DFT results

At the SevenNet-l3i5 (machine-learned potential) level, L10 NiCu shows a cell volume per atom of 11.2 Å3/atom. At the DFT (PBEsol) level, KAg2PS4 (I-42m) (external pressure of 4 GPa) (remark: doubtful) shows a mean electronic dielectric constant ε_∞ of 6.720 and a polarization-averaged long-wavelength refractive index of 2.592.